| compound | case | functional | remark | Ru 3d5/2 core-level shift with respect to the substrate line [eV] |
|---|---|---|---|---|
| pristine RuAl (110) facet | surface Ru atom (bonded to 6 Al and 4 Ru, and to N of the adsorbate; 0.2 Å above the adsorbate-free surface's top heavy atom) beside intact adsorbed HNEtMe, coverage 1.00 × 10¹⁴ cm⁻² | PBEsol ΔSCF on r2SCAN+rVV10 geometries | its lab check passed, but had no case like this | 0.20 |